Simulation summary

a-InGaZnO4 surface at a coverage of 6.9 OH/nm², band of the skeletal bend at Al bonded to two Cl and two O (mixed with the In-O stretch of OH bonded to Al and In; one mode per cell) at the reacting site before the step O-H* + O-AlCl2* → (O)2AlCl* + HCl (earlier: AlCl3 monomer binds at O-H and loses Cl as HCl), 1.2 nm² cell by PBEsol (remark: not checked against measurements; one small patch, and a learned potential made the glass; other bonds also changed, which the equation doesn't show; less sure, as it couples to atoms that were held; rough, from few k-points) => sum of the two in-plane components of the infrared intensity per cell 93 km/mol
added helium atom in amorphous TiN, in one cell, at the highest saddle of the easiest endless path, with nearby atoms N 1.96, N 2.01, N 2.13, Ti 2.14, Ti 2.16, Ti 2.17 Å away, without zero-point energy by PBEsol on rescaled r²SCAN geometries (remark: not checked against measurements; for H in metallic glasses such barriers are mostly above the measured ones; a learned potential made the glass) => permeation activation energy E_perm per helium atom, from the gas phase 2.67 eV, activation energy of the diffusion coefficient 2.09 eV
fluorinated m-ZrO2(-111) with 18.0 F/nm², ligand transfer F* + Al(C2H5)3 → C2H5* + AlF(C2H5)2, which hands C2H5 to a top Zr atom (originally bonded to 5 F and 3 O), 1.33 nm² cell by RPBE//r²SCAN+rVV10 (remark: not checked against measurements; the starting site has a lower form; the surface is metastable, as it has a lower form) => energy of the most strongly bound state found relative to the separated reactants 0.00 eV, E(separated products) − E(most strongly bound state found) 0.38 eV
diamond cubic Si [Fd-3m], complex formed by a substitutional Sb dopant and an interstitial N atom, in its lowest form at each charge by DD-r²SCAN => E(+/0) - E_VBM 0.39 eV, pressure coefficient of the (+1/0) charge transition level with respect to the valence band edge 10 meV/GPa, linear pressure coefficient of E_CBM − ε(+1/0) -27 meV/GPa
reaction Ti(N(CH3)2)3(NH3)(Cp)* → Ti(N(CH3)2)3(Cp)* + NH3* on N/Ti-terminated TiN(100) by harmonic transition-state theory on rev-vdW-DF2 (remark: this method missed its lab check on barriers; only an estimate, as no saddle converged) => lg(k_rev/s⁻¹) at 300 °C, site-normalised, unit coverages 7.7
clean Ir(111) surface, band of the antisymmetric deformation of CH3 bonded to Pt (mixed with the antisymmetric deformation of CH3 bonded to C; antisymmetric deformation of CH3 bonded to Ir; 5 modes per cell) at the reacting site after the step Pt(MeCp)Me3 → Pt(MeCp)Me2* + Me*, 1.0 nm² cell by PBEsol (remark: not checked against measurements; other bonds also changed, which the equation doesn't show; the product may have lower forms) => infrared intensity I_⊥ (per cell, field perpendicular to the surface plane) 2.3 km/mol
non-crystalline In–Ga–Zn oxide with [In]:[Ga]:[Zn] = 3:2:1, O atom (neighbours Ga at 1.93 Å (which has 4 O), In at 2.04 Å (4 O), In at 2.20 Å (5 O), In at 2.50 Å (5 O); 2.03 Å from the defect) at an O vacancy (charge +2; the missing O was bonded to 1 In, 1 Ga and 1 Zn; nearest metals Ga at 2.1 Å, Zn at 2.1 Å, In at 2.2 Å, Ga at 3.1 Å and Ga at 3.3 Å), 1 eV broadening, energy scale calibrated to ZnO's measured peak by r²SCAN with half a core hole (remark: such values missed their lab check; a learned potential made the glass) => onset energy of the oxygen K-edge NEXAFS spectrum at the 0.25 Mb level 531.91 eV, absorption-weighted mean photon energy ⟨E⟩ at the O K edge from 528 to 548 eV 538.70 eV, E_peak (O K-edge XAS, peak 1 of 3) 533.6 eV, hν at the 2nd of 3 O K-edge absorption maxima 537.3 eV, energy of the 3rd of 3 absorption maxima at the oxygen K edge 543.1 eV
initially clean NbN(100) after adsorption of 15.5 H atoms per nm², reaction 1/2 H2(g) → H(surface), 0.78 nm² cell by r²SCAN+rVV10 (remark: not checked against measurements; a rebuilt layer, which a real surface needn't reach) => mean ΔE_rxn from zero up to this coverage -0.15 eV, mean ΔE_rxn from 10.3 nm⁻² up to this coverage -0.19 eV
amorphous ternary oxide containing indium and zinc in a mole ratio of 2 to 1, In atom (bonded to 6 O at 2.08 to 2.42 Å), defect-free, quenched sample 5 by LAK on r²SCAN geometries (remark: such values missed their lab check, which had only other elements; a learned potential made the glass) => C_Q(¹¹⁵In) -154 MHz
alpha-Al2O3 [R-3c], In on Al's site, net spin 1 μB at charge +1 and 0 μB at charge 0 by HISS + one-dimensional multiphonon theory with HSE06 coupling (remark: from an extrapolated curve; other routes probably dominate; such values missed their lab check badly, and real capture can be far faster) => hole-capture cross section of the 0 charge state at room temperature, direct multiphonon process 4e-18 cm²
cubic MgO [Fm-3m], complex formed by a Sc dopant on a Mg site and a Ti dopant on a Mg site, charge +1, spin 1, about C2v symmetry, nucleus: O with 5 Mg at 2.10 to 2.13 Å and 1 Ti at 2.13 Å, 2.13 Å from the atom with the most spin, mean of 2 alike by DD-PBE0 on HSE06 geometries => ¹⁷O Fermi contact term 0.36 MHz, electron–nuclear dipolar coupling constant T for ¹⁷O (A∥ = A_iso + 2T) -1.84 MHz, ¹⁷O nuclear quadrupole coupling e²Qq/h 0.59 MHz, site spin magnetisation (Voronoi-cell integration) 0.032 electrons
amorphous ternary oxide containing indium and gallium in a mole ratio of 1 to 5, In atom (bonded to 6 O; 3.96 Å from the defect) at an O vacancy (charge 0; the missing O was bonded to 3 Ga; nearest metals Ga at 1.9 Å, Ga at 2.2 Å, Ga at 2.4 Å, Ga at 2.6 Å and Ga at 3.9 Å) by r2SCAN (remark: such values missed their lab check, which had only other elements; a learned potential made the glass) => C_Q(¹¹⁵In) -198 MHz, quadrupole asymmetry parameter η 0.38
monoanion [CuF4(H2O)2]⁻ in water solution, octahedral, triplet by ωB97M-V/SMD//B3LYP-D4 with 12 explicit outer waters => total intrinsic atomic orbital (IAO) charge on the outer waters -0.09 e
β-Si3N4(0001) covered with NH2 (6.0 nm⁻²) and NH (6.0 nm⁻²), band of the symmetric C-H stretch of CH2 bonded to two C (mixed with the C-H stretch of CH2 bonded to two C; one mode per cell) at the reacting site after the step Ru(chd)(CO)3 → Ru(chd)(CO)2* + CO (chd = 1,3-cyclohexadiene), 1.5 nm² cell by r²SCAN+rVV10 (remark: the product may have lower forms) => average length of the bonds undergoing the stretching vibration 1.100 Å, Cartesian harmonic force constant k coupling the two atoms along their bond 27.8 eV/Å²
amorphous In-Zn oxide (In:Zn = 1:5), O atom (bonded to 1 In and 3 Zn; 2.83 Å from the defect) at interstitial H (charge -1; as H on metal; nearest metals Zn at 1.7 Å, Zn at 1.7 Å, Zn at 2.9 Å, Zn at 3.1 Å and Zn at 3.2 Å) by r2SCAN (remark: such values missed their lab check; a learned potential made the glass; usually not the lowest form at this charge) => nuclear quadrupole coupling constant C_Q of ¹⁷O 1.85 MHz, quadrupole asymmetry parameter η 0.68
amorphous SiO2 with a surface concentration of 1.4 free –OH sites/nm², etch step (*O)Si(OH)3 + H2O(g) → *OH + Si(OH)4(g) (H2O breaking the last Si-O back bond; once the site has reacted with 2 H2O), at the Si that starts bonded to O at 1.62, O at 1.63, O at 1.63 and O at 1.64 Å, whose 1.64 Å bond breaks, 1.45 nm² cell by r²SCAN+rVV10 (remark: this method missed its lab check on barriers; a higher saddle may lie on the way; one patch of a glass that a learned potential made; one site of one small amorphous model; the barrier may be largely the molecule's release from another site; the surface is metastable, as it has a lower form) => E_a (from the adsorbed state) 2.00 eV, barrier height relative to the separated reactants 0.64 eV, reverse barrier from the adsorbed products 0.98 eV, overall activation energy (maximum energy rise from any state to any later state, desorption included) 2.18 eV
SiCl3* on Mo3Si(110) (Si-terminated) with 4.4 Cl per nm² pre-adsorbed, 1.35 nm² cell by r²SCAN+rVV10//rev-vdW-DF2 (remark: the same calculation in rev-vdW-DF2 missed its lab check on clean surfaces) => formation energy relative to HCl(g), SiH4(g) and H2(g) -3.97 eV, adsorption energy difference from the bare surface (positive if weaker) -0.22 eV
MoO2Br2(ads) → MoOBr2(ads) + O(ads) on Mo(321) at a Si precoverage of 5.4 nm⁻², 1.11 nm² cell by RPBE//rev-vdW-DF2 (remark: it may split as it lands) => transition-state energy relative to the adsorbed reactant 0.39 eV
decomposition of adsorbed SiCl3N(C(CH3)(NCH3))(CH3) to adsorbed N,N'-dimethylacetamidinate and adsorbed SiCl3 over the Co/Si-terminated (110) surface of CoSi2, Me-amd: N,N'-dimethylacetamidinate by harmonic transition-state theory on rev-vdW-DF2 (remark: this method missed its lab check on barriers; a lower, chelated state may have been missed; the saddle is mainly another motion than the bond's breaking) => log10 of the forward rate constant in s⁻¹ at 200 °C 5.0, log10 of the forward rate constant in s⁻¹ at 300 °C 6.0, log10 of the forward rate constant in s⁻¹ at 400 °C 6.8
Mo diffusion along the symmetric tilt grain boundary of hcp Ru with boundary plane (10-12) and tilt axis [1-210] by r2SCAN (remark: this method missed its lab check) => ΔE for moving the solute from its most stable bulk Ru site to the segregation site (negative = downhill) -0.26 eV
hydroxylated monoclinic HfO2(-111) surface (2.3 terminal OH/nm², 2.3 bridging OH/nm²), C atom (in C12H29N3Ta; bonded to N and 3 C) of the adsorbed product of the step O-H* + Ta(NtBu)(NEt2)3 → O-Ta(NtBu)(NEt2)2* + HNEt2, coverage 0.76 per nm² by r²SCAN+rVV10 (remark: the product may have lower forms) => bond distance R(C–N) 1.50 Å, minimum C–C bond length 1.53 Å, longest C–C bond 1.55 Å, height above the topmost non-hydrogen atom of the adsorbate-free surface 1.7 Å
amorphous In-Ga-Zn oxide (In:Ga:Zn = 2:3:1), O atom (bonded to 3 Ga at 1.85 to 1.96 Å), defect-free, quenched sample 3 by r²SCAN with semicore states (remark: such values missed their lab check; a learned potential made the glass) => nuclear quadrupole coupling constant C_Q of ¹⁷O 6.51 MHz
individual Sb atom on an uncovered GaN(10-10) substrate by transition-state theory on rev-vdW-DF2 with r²SCAN+rVV10's prefactor (remark: the same calculation in r2SCAN+rVV10 missed its lab check on barriers) => single-path hopping rate in the most favourable direction at 25 °C 0.081 s⁻¹, single-path hopping rate in the most favourable direction at 100 °C 42 s⁻¹, single-path hopping rate in the most favourable direction at 250 °C 51000 s⁻¹, single-path hopping rate in the most favourable direction at 400 °C 2.7e+06 s⁻¹
the aqueous equilibrium [TeO(OH)2(H2O)2] + C4H6O6 ⇌ [Te(C4H4O6)(OH)2(H2O)2] + H2O, ligand, in any protonation state: L-tartrate by PBE0-D3(BJ)/SMD//B3LYP-D4 with 12 explicit outer waters (remark: not checked against measurements, and ωB97M-V/SMD's mean absolute error on binding constants is 2.5 log units) => decadic logarithm of K_eq at 25 °C 3.2